- α-cristobalite SiO2(101) with 4.9 NH2 per nm², etch step (*O)3Si(NH2) + HCl(g) → (*O)2SiCl(NH2) + *OH (HCl breaking the Si-O back bond), 1.63 nm² cell: r2SCAN+rVV10 (remark: the surface is metastable, as it has a lower form) Si-Cl distance at the transition state (a bond that the reaction forms) 2.25 Å, O-H distance at the transition state (a bond that the reaction forms) 0.97 Å, chlorine–hydrogen separation in the transition state for the bond that breaks 2.41 Å, silicon–oxygen separation in the transition state for the bond that breaks 1.99 Å
- H-terminated Si0.5Ge0.5(100)-(2×1) with one H per dimer atom, etch step (*GeH)(*Si)2SiH + Cl2(g) → (*Si)2SiHCl + *GeHCl (Cl2 breaking the Si-Ge dimer bond), initial d(Si–H) = 1.49 Å, d(Si–Si) = 2.35 and 2.36 Å, d(Si–Ge) = 2.46 Å at the reacting Si, 2.46 Å bond cleaved, 1.22 nm² supercell: r2SCAN+rVV10 (remark: one random arrangement of the alloy) Si-Cl distance at the transition state (a bond that the reaction forms) 4.62 Å, Ge-Cl distance at the transition state (a bond that the reaction forms) 2.70 Å, scissile Cl–Cl bond length in the transition-state geometry 2.27 Å, silicon–germanium separation in the transition state for the bond that breaks 2.79 Å